Calculated properties

## C18H16Cl2N4Pd (P-1), at 1 GPa
DD-r2SCANH results
calculated smallest direct gap: 5.596 eV

## As2Se3 (P-3m1)
vdW-DF3-opt2 results
shear modulus (Hill average): 19.12 GPa
Young's modulus (Hill average): 49.46 GPa
elastic constant C11: 102.2 GPa
elastic constant C12: 30.06 GPa
elastic constant C13: 18.60 GPa
experiment: As2Se3 (amorphous): shear modulus = 7 GPa, Young's modulus = 17.39 GPa

## MgGeZnSe3 (P3m1)
PET-OMat-S (machine-learned potential) results
remark: without LO-TO splitting
top optical phonon: 250 cm⁻¹

## AlZn2PN4 (I-4)
optB88-vdW results
mean electron mass: 0.32 electron masses

## Mn2InGa (P4/mmm)
DFT-PBEsol results
net moment: 1.3 μB per atom

## CoAu5In2Bi2 (P3m1), at 2 GPa
DFT-r2SCAN results
volume: 21 Å³ per atom

## Cd3Zn2Te4Se (Cm)
DFT-r2SCAN results
hole mass (harmonic mean over directions): 0.227 m_e

## Cd4Se3Te (R3m)
GW (G0W0@r2SCAN) results
calculated smallest direct gap: 1.022 eV

## NaLi2WF6 (R-3)
DFT-PBEsol results
remark: doubtful: the average over energy may be far from the value at the Fermi level itself, and can even change the other way
density of states within about 0.2 eV of the Fermi level: 1.608 states/eV per atom

## FeBr3 (R-3), pressurized to 1 GPa
rVV10 results
volume: 26 Å³ per atom

## InAuMg2S4 (I-42m)
DFT-HSE06 results
mean electron mass: 0.21 electron masses

## CsPbInBr5Cl (P1), at 1.5 GPa
DFT-PBEsol results
remark: doubtful
mean electron mass: 0.65 electron masses

## AuCu3-type Pd3La
DFT-r2SCAN results
density of states within about 0.4 eV of the Fermi level: 0.249 states/eV per atom

## GaAl3B2N6 (P3m1), at 5 GPa
DFT-PBEsol results
volume: 9 Å³ per atom

## Ru2MoTi3 (P4/mmm)
DFT-r2SCAN results
elastic constant C33: 369.8 GPa
elastic constant C44: 76.56 GPa
Poisson's ratio (Hill average): 0.318
longitudinal speed of sound in a polycrystal: 6.333 km/s
transverse speed of sound in a polycrystal: 3.273 km/s
elastic Debye temperature: 443.4 K

## IrMn2O4 (Imma), Imma ordering, 62% unlike pairs
DFT-HSE06 results
remark: not the ground state; doubtful: it includes the strain energy of another functional's geometry
energy relative to the Cmmm order: 231.2 meV/atom